Compound & Symmetry & Method & Calculated band gap [eV] \\
\hline
LaVAl2 & P63/mmc & r²SCAN & 0.00 \\